DFT results

Q: What does LDA give for Na2CdZn3AlGaTe8 [P1]?
A: The volume is 31 Å³/atom.